PbHgSi2P4 (I-4) | DFT (r2SCAN) | density of states within about 0.2 eV of the Fermi level: 0.151 states/eV per atom